Simulation summary

CsLuS2 (space group #166)
functional: PET-MAD-S 1.6 (machine-learned potential)
formation enthalpy: -2.13 eV atom⁻¹

PbZnS2 (space group #166)
functional: PBE
formation enthalpy: -0.46 eV atom⁻¹

InBPSb (space group #156)
functional: PBEsol
formation enthalpy: 0.14 eV atom⁻¹

Bi5GaSe4Te5 (space group #156)
functional: PBEsol+D3(BJ)
remark: doubtful: it includes the strain energy of another functional's geometry
formation enthalpy: -0.22 eV atom⁻¹